ScNi2P2 [I4/mmm], (100) surface, 5.6 Å film by PET-OMat-S (machine-learned potential) -> surface energy 1.4 J/m²
Cu2Rh5Mn [I4/mmm], (100) surface, 7.5 Å slab by PET-OMat-S (machine-learned potential) -> surface energy 2.1 J/m²
ordered Ga0.2Al0.8P0.2As0.8 [Imm2], (100) surface, 6.0 Å slab by PET-MAD-S 1.6 (machine-learned potential) -> surface energy 0.9 J/m²
Ti2MoCu [Fm-3m], (110) surface, 8.7 Å film by EAM (force field) -> surface energy 1.6 J/m²
In3Pd2Ca3Ge [P-62m], (10-10) surface, 19.7 Å slab by HSE06 (remark: doubtful: it includes the strain energy of another functional's geometry) -> surface energy 0.8 J/m²
IrPbNaH6 [F-43m], (110) surface, 10.4 Å slab by HISS (remark: doubtful: it includes the strain energy of another functional's geometry) -> surface energy 0.2 J/m²
Sc6Sn2O [Fm-3m], (111) surface, 5.1 Å film by LDA (remark: doubtful: it includes the strain energy of another functional's geometry) -> surface energy 1.5 J/m²
KBS2 [R-3c], (11-20) surface, 7.8 Å slab by PBEsol+D3(BJ) (remark: doubtful: it includes the strain energy of another functional's geometry) -> surface energy 0.4 J/m²
OsK2Br6 [C2/m], (001) surface, 11.9 Å slab by PET-OMat-S (machine-learned potential) -> surface energy 0.0 J/m²
CaInO2Cl [C2/m], (100) surface, 21.6 Å film by LDA (remark: doubtful: it includes the strain energy of another functional's geometry) -> surface energy 0.9 J/m²
Cs2NH5 [Cm], (010) surface, 6.6 Å slab by PET-MAD-S 1.6+D3(BJ) (machine-learned potential) -> surface energy 0.2 J/m²
NiSe [P63/m], (0001) surface, 3.7 Å film by PBEsol -> surface energy 0.4 J/m²
Ga3AlBAs5 [Imm2], (100) surface, 3.8 Å film by r2SCAN+D3(BJ) -> surface energy 0.7 J/m²
UK2O4 [I4/mmm], (001) surface, 6.6 Å slab by HSEsol (remark: doubtful: it includes the strain energy of another functional's geometry) -> surface energy 0.2 J/m²
Au3Pt2 [R-3m], (10-11) surface, 4.9 Å slab by r²SCAN -> surface energy 1.3 J/m²
ScNiAlN [P4/nmm], (100) surface, 9.9 Å film by r²SCAN -> surface energy 1.7 J/m²
RhNb4Ti4 [I4/mmm], (110) surface, 13.6 Å slab by r²SCAN -> surface energy 2.2 J/m²
SnPt5 [Cmmm], (100) surface, 10.0 Å slab by r2SCAN+SOC -> surface energy 1.7 J/m²
NiV2TiSi2 [R-3m], (11-20) surface, 3.7 Å slab by HSE06 (remark: doubtful: it includes the strain energy of another functional's geometry) -> surface energy 1.4 J/m²
ordered CdS0.75Te0.25 [Cm], (010) surface, 6.4 Å slab by PET-MAD-S 1.6 (machine-learned potential) -> surface energy 0.4 J/m²
zircon VScO4, (110) surface, 7.2 Å slab by vdW-DF3-opt2 (remark: doubtful: it includes the strain energy of another functional's geometry) -> surface energy 1.0 J/m²
In3Cu [P2_1/m], (010) surface, 11.8 Å slab by HSEsol (remark: doubtful: it includes the strain energy of another functional's geometry) -> surface energy 0.8 J/m²
Zr2Hf2N3 [C2/m], (110) surface, 9.2 Å slab by HSE06 (remark: doubtful: it includes the strain energy of another functional's geometry) -> surface energy 2.4 J/m²
La2PdO2 [I4/mmm], (101) surface, 11.3 Å film by mBEEF (remark: doubtful: it includes the strain energy of another functional's geometry) -> surface energy 0.5 J/m²
Mg8La [I4/mmm], (110) surface, 13.6 Å film by r2SCAN+SOC (remark: doubtful: it includes the strain energy of another functional's geometry) -> surface energy 0.8 J/m²
CrRbCl3 [C2/c], (110) surface, 12.0 Å slab by vdW-DF2 (remark: not the ground state; doubtful: it includes the strain energy of another functional's geometry) -> surface energy 0.2 J/m²
Fe2Sb3 [R-3c], (10-11) surface, 10.4 Å slab by PBEsol -> surface energy 1.3 J/m²
NiPt2Fe3 [P4/mmm], (110) surface, 7.5 Å slab by PBEsol -> surface energy 2.5 J/m²
face-centered cubic Rh, (001) surface, 5.7 Å slab by CHGNet 0.3.0 (machine-learned potential) -> surface energy 1.8 J/m²
Pd3Co4 [Immm], (010) surface, 8.8 Å slab by r²SCAN (remark: doubtful: it includes the strain energy of another functional's geometry) -> surface energy 2.0 J/m²
NiTiGe [Pnma], (010) surface, 7.4 Å slab by rVV10 (remark: doubtful: it includes the strain energy of another functional's geometry) -> surface energy 2.2 J/m²
CaSb [P63/mmc], (10-10) surface, 12.3 Å film by PBEsol (remark: doubtful: the k-mesh, or the interpolation on it, may be too coarse) -> surface energy 0.5 J/m²